Simulation summary

nickel germanide (NiGe) in #129, (001) surface, 9.6 Å film by HSE06 → theoretical band-gap energy 0.0 eV
calcium gold antimonide (CaAuSb) in #186, (10-10) surface, 16.1 Å film by GGA-PBEsol → work function Φ 4.1 eV